{"formula": "monoclinic ordered Si0.5Ge2.5N4", "sg": "Pm", "case": "neutral germanium interstitial, 28-atom supercell, elemental reference states", "xc": "DFT-LDA", "remark": "doubtful: it includes the strain energy of another functional's geometry", "formation energy [eV]": 4.2}
{"formula": "GeSi3O8", "sg": "C2", "case": "neutral Cu interstitial, 24-atom cell", "xc": "DFT (PBEsol)", "net spin moment of the cell [μB]": 1, "largest spin moment on one atom [μB]": 0.265}
{"formula": "monoclinic W3S5Te", "sg": "Cm", "xc": "HSE06@PBE", "calculated band gap [eV]": 1.2}
{"formula": "orthorhombic TiSiTaC3", "sg": "Imm2", "case": "neutral tantalum antisite on the titanium site, 30-site supercell", "xc": "DFT (PBE)", "density of states within about 0.4 eV of the Fermi level [states/eV per atom]": 0.382}
{"formula": "trigonal ordered Hf0.5Zr0.5N", "sg": "P3m1", "xc": "DFT (PBEsol)", "density of states within about 0.4 eV of the Fermi level [states/eV per atom]": 0.250}
{"formula": "beta-Y2Si2O7", "xc": "HSE06@PBE", "calculated widest gap near the Fermi level [eV]": 6.692, "calculated gap between filled and empty levels [eV]": 6.692}
{"formula": "trigonal AlBN2", "sg": "P3m1", "xc": "DFT (PBE)", "calculated band gap [eV]": 4.2}
{"formula": "orthorhombic HfTaSi", "sg": "Fmmm", "xc": "DFT (PBE)", "formation energy [eV/atom]": -0.6}
{"formula": "Si5C", "sg": "P3m1", "case": "B substituting for C, 1 in 4", "xc": "GFN1-xTB (tight binding)", "density of states within about 0.4 eV of the Fermi level [states/eV per atom]": 0.159}
{"formula": "tetragonal Al3PAs2", "sg": "I-4m2", "case": "(100) surface, 5.9 Å slab", "xc": "DFT (r2SCAN)", "ionization energy [eV]": 5.7}
{"formula": "tetragonal ordered Ta0.5Nb0.5Ru", "sg": "P4/mmm", "case": "tantalum-site tungsten, 25% W doping, -0.8% biaxial strain in the (001) plane", "xc": "DFT (PBEsol)", "density of states within about 0.4 eV of the Fermi level [states/eV per atom]": 0.852}
{"formula": "orthorhombic YSc2N3", "sg": "Cmcm", "xc": "DFT (r2SCAN)", "calculated widest gap near the Fermi level [eV]": 0.397, "calculated gap between filled and empty levels [eV]": 0.397}
{"formula": "Ni", "xc": "DFT (PBEsol)", "bulk modulus [GPa]": 230, "observed": "bulk modulus 190 GPa (fcc)"}
{"formula": "hexagonal AlB5N6", "sg": "P-62m", "xc": "PET-MAD-S 1.6 (machine-learned potential)", "remark": "doubtful: it includes the strain energy of another functional's geometry", "formation energy [eV/atom]": -1.2}
{"formula": "rhombohedral ZrSiC2", "sg": "R3m", "case": "(11-20) surface, 8.2 Å slab", "xc": "optB88-vdW", "remark": "doubtful: it includes the strain energy of another functional's geometry", "surface energy [J/m2]": 1.6}
{"formula": "Ta5NbN6", "sg": "P-62m", "case": "(10-10) surface, 9.0 Å film", "xc": "DFT (r2SCAN)", "density of states within about 0.2 eV of the Fermi level [states/eV per atom]": 0.255}